| Formula | Symmetry | Case | Method | Remark | Result |
|---|---|---|---|---|---|
| 4H-silicon carbide | - | gallium incorporated on the silicon sublattice complexed with vanadium incorporated on the silicon sublattice, Si(h) and Si(k) sites, total magnetization 1 μ_B (q = -1) and 2 μ_B (q = -2) | HISS | the pair isn't bound at some charges; such values missed their lab check | 0 K emission peak width (FWHM) for capture of a CBM electron by the -1 charge state 0.46 eV; PL band width W(0 K) for hole capture by the -2 state 0.46 eV |
| m-hafnia | - | lutetium incorporated on the hafnium sublattice complexed with silicon incorporated on the hafnium sublattice, charge 0, spin 1/2, about C1 symmetry, nucleus: O with 1 Si at 1.74 Å, 1 Hf at 2.24 Å and 1 Lu at 2.85 Å, 2.12 Å from the atom with the most spin | HSE06 | a lower, rearranged state exists | isotropic ¹⁷O HFCC -68.2 MHz; axial component of the ¹⁷O hyperfine tensor, (A∥ − A_iso)/2 -78.3 MHz; ¹⁷O quadrupole coupling constant 8.35 MHz; electric field gradient asymmetry parameter 0.58; Voronoi spin population of the atom 0.480 electrons; s-projected spin magnetization within the atom's PAW sphere 0.012 electrons |
| zinc-blende gallium(III) arsenide | - | tungsten incorporated on the gallium sublattice, charge 0, spin 1/2, about D2d symmetry, nucleus: W with 4 As at 2.45 Å, part of the defect and with the most spin | r2SCAN on HSE06 geometries | transition-metal guests' couplings missed their lab check; the ground state is unsure; the orbital term is left out, and may be large; the isotropic part lacks core polarization; in a test radical the isotropic part was over 25% off the all-electron value | b(¹⁸³W) (hyperfine tensor with A∥ = a + 2b) 15.0 MHz |
| Al3InP4 | P-43m | sodium incorporated on the indium sublattice, alloy with ordered site occupancies | r²SCAN | - | distance between Na and its nearest neighbor P in the 0 charge state 2.63 angstrom; sodium displacement from the lattice site in the 0 charge state 0.09 angstrom; distance between Na and its nearest neighbor P in the -1 charge state 2.62 angstrom; sodium displacement from the lattice site in the -1 charge state 0.01 angstrom; distance between Na and its nearest neighbor P in the -2 charge state 2.59 angstrom; sodium displacement from the lattice site in the -2 charge state 0.02 angstrom |
| Zn2SiO4 with an amorphous structure | - | reaction Si-O + HCl → Si-Cl + H-O of one molecule with one Si-O bond, at one 1.66 Å bond picked for a low transition state and for a low product, with the attacked Si bonded to 4 O, and the leaving O to 1 Si and 2 Zn at angles of 125° and 130° to the bond | r2SCAN+rVV10 | this method missed its lab check on reaction energies; a learned potential made the glass; other bonds change too; the search is unsure in glasses with a metal; the molecule splits at another bond first | reaction energy ΔE referenced to the isolated molecule and the bare glass, negative if favorable -0.48 eV |
| CdMg3Te4 | P-43m | antimony incorporated on the cadmium sublattice, alloy with ordered site occupancies | r2SCAN+rVV10 | - | Bader charge on Sb for defect charge state q = +2 0.64 e; Bader charge on Sb for defect charge state q = +1 0.67 e; Bader charge on Sb for defect charge state q = 0 0.42 e; Bader charge on Sb for defect charge state q = -1 0.00 e |
| O-deficient, Er-doped monoclinic HfO2 (P21/c), 6.25% of cation sites holding Er and 1.56% of O sites empty for charge neutrality | - | film constrained in plane to the (111) net of the polar phase, biaxially strained by -2%, own lowest-energy orientation, alloy modeled by one Hf30Er2O63 SQS | r2SCAN+rVV10 | not checked against measurements; the monoclinic phase is strongly distorted | energy referenced to the polar Pca21 film 5.6 meV per formula unit |
| hydroxylated α-Al2O3(1-102) substrate with 4.1 × 10¹⁴ terminal and 4.1 × 10¹⁴ bridging OH groups per cm² | - | O atom (in C5H7O2; bonded to C, and to Al of the surface; accepting an H bond from O; O-C 1.28 Å, O-surface Al 1.86 Å) of reacted acetylacetone (enol) (split into C5H7O2 (on Al) and H (on O)), adsorbate coverage of 0.82 per nm² | HSE06 ΔSCF on r2SCAN+rVV10 geometries | other products may be lower | O 1s core-level binding energy (CLBE, from the surface's pre-adsorption vacuum level, aligned to one measured peak) 536.89 eV; oxygen 1s core-electron binding energy shift (ΔCEBE) from the same level in the substrate 1.13 eV |